Computed values

Within PBE0-D3(BJ), gaseous Rh(C5Me5)(cod) (cod: 1,5-cyclooctadiene) is found to have a smallest Rh-C interatomic distance, central atom to ligand of 2.095 Å, a d_max(Rh-C), center to ligand of 2.269 Å, a partial charge on the central Rh from IAO population analysis of 0.72 e and a central-atom Rh charge from Bader charge analysis of 0.48 e.

single Sb atom on unsupported 1H-phase WS2 monolayer with a W vacancy and three of the S atoms bonded to it also missing, cut from the upper face was studied in HSE06+rVV10 on r2SCAN+rVV10 geometries (remark: not checked against measurements; leaving the opening costs more), where its top-to-bottom penetration barrier (E_b) from the as-landed adsorbed state equals 1.45 eV and its penetration barrier from below, relative to the landing site equals 1.30 eV.